DFT results

[vdW-DF2] RhPCl₂ (P3m1), two-dimensional (2D) nanosheet, 2L (remark: doubtful): electron affinity = 6.61 eV
[r²SCAN] orthorhombic perovskite YInO₃(100), 8.7 Å thick: electron affinity = 3.67 eV
[LDA] InGa₂Sb₃(110) (Cmc2₁), 8.6 Å thick: electron affinity = 3.91 eV
[r²SCAN] BaSr₂Sc₂O₆(101) (I4/mmm), 12.0 Å thick: electron affinity = 1.61 eV
[HSE06] BiMnO3 (Pnma), (001) surface, 10.8 Å film: electron affinity = 4.05 eV
[TASK] SnTeS4 (Pmn21), sheet, 3 layers: electron affinity = 4.81 eV
[GGA-PBEsol] CsRhSe₂(11-20) (R3m), 7.8 Å thick: electron affinity = 2.79 eV
[r²SCAN+D4] CaO3 (Aea2), (100) surface, 11.3 Å film: electron affinity = 1.96 eV
[AM05] Ge2Si (I41/amd), (101) surface, 11.6 Å film, hydrogen-capped: electron affinity = 3.17 eV
[GGA-PBEsol] RbKNaSb(10-10) (P-3m1), 14.6 Å thick: electron affinity = 1.61 eV
[GGA-PBEsol] AgCd2GaSe4 (Cm), (010) surface, 6.3 Å film: electron affinity = 4.16 eV
[HSE03] ordered Cd₀.₂Hg₀.₂Zn₀.₆Se(100) (Imm2), 8.2 Å thick: electron affinity = 3.94 eV
[vdW-DF2] rock-salt SnTe (Fm-3m), (11-20) surface, 17.8 Å film: electron affinity = 4.35 eV; vs lab value: SnTe (cubic, Fm-3m): electron affinity 4.5 eV (298 K)
[r²SCAN+D3(BJ)] Hf₄SnS₁₀ (C2/m), two-dimensional (2D) nanosheet, 1-layer: electron affinity = 5.39 eV
[HLE17] ordered Ga₀.₂Al₀.₈P₀.₂As₀.₈(100) (Imm2), 4.0 Å thick: electron affinity = 4.24 eV
[HSE06] avogadrite (KBF4) (Pnma), (001) surface, 10.5 Å film: electron affinity = 0.88 eV
[r²SCAN] Lu₂ZrO₅, film with its surfaces parallel to the (001) planes, about 11 Å thick, orientation given in the ordered crystal's axes, with scandium in place of the outermost lutetium: electron affinity = 1.41 eV
[GGA-PBEsol] MgHf₂O₅(001) (Cmcm), 5.2 Å thick: electron affinity = 2.20 eV
[r²SCAN] Cs₂RbMnO₄(100) (Imm2), 9.4 Å thick: electron affinity = 1.55 eV
[r²SCAN] LaYCu₂O₄(11-20) (P-3m1), 7.3 Å thick: electron affinity = 1.48 eV
[r²SCAN+D3(BJ)] RbZnP (P-6m2), (11-20) surface, 8.1 Å film: electron affinity = 1.86 eV
[GGA-PBEsol] ordered GaP₀.₈As₀.₂(100) (I-4m2), 3.9 Å thick: electron affinity = 3.75 eV
[GGA-PBEsol] Na₄CdAs₂(11-20) (R-3m), 10.2 Å thick: electron affinity = 3.13 eV
[rVV10] Ca₂PbI₆ (P-31m), two-dimensional (2D) nanosheet, 2L: electron affinity = 3.23 eV
[r²SCAN+D3(BJ)] SrSnO3 (Cmcm), (110) surface, 6.1 Å film: electron affinity = 3.29 eV
[sX-LDA] RuPSe(010) (P2₁/c), 11.8 Å thick: electron affinity = 4.95 eV
[r²SCAN] BeHgS₂(100) (Pmn2₁), 3.7 Å thick: electron affinity = 3.78 eV
[HSE06] ordered Hf₀.₆Ti₀.₄S₂, two-dimensional (2D) nanosheet: electron affinity = 5.35 eV
[r²SCAN+SOC] Li₆UO₆(10-11) (R-3m), 15.5 Å thick: electron affinity = 2.58 eV
[HSE06] ordered InP₀.₂As₀.₂Sb₀.₆(010) (Imm2), 8.9 Å thick: electron affinity = 3.82 eV
[LDA] AgHS (Ama2), (110) surface, 10.8 Å film: electron affinity = 3.90 eV
[HSE06] Sr2ScBiO6 (P21/c), (010) surface, 5.8 Å film: electron affinity = 3.03 eV